{"formula": "HfTcSi2", "sg": "Pbam", "case": "dilute Cu solute", "xc": "DFT-r2SCAN", "ΔH_sol(Cu) [eV]": -0.30, "E_sol(Cu) at the solubility limit [eV]": -0.02, "ΔV per Cu atom [Å3]": -2.3, "heat of solution at saturation minus that from the element [eV]": 0.28}
{"formula": "WMoC", "sg": "P31m", "case": "Cu in dilute solid solution", "xc": "DFT-r2SCAN", "ΔH_sol(Cu) [eV]": 1.02, "E_sol(Cu) at the solubility limit [eV]": 1.02, "ΔV per Cu atom [Å3]": -1.7, "heat of solution at saturation minus that from the element [eV]": 0.00}
{"formula": "cubic Laves phase HfW2", "case": "Cu in dilute solid solution", "xc": "DFT-r2SCAN", "ΔH_sol(Cu) [eV]": 1.26, "E_sol(Cu) at the solubility limit [eV]": 1.53, "ΔV per Cu atom [Å3]": -4.4, "heat of solution at saturation minus that from the element [eV]": 0.27}
{"formula": "B19 WIr", "case": "Cu in dilute solid solution", "xc": "DFT-r2SCAN", "ΔH_sol(Cu) [eV]": 0.76, "E_sol(Cu) at the solubility limit [eV]": 0.76, "ΔV per Cu atom [Å3]": -1.9, "heat of solution at saturation minus that from the element [eV]": 0.00}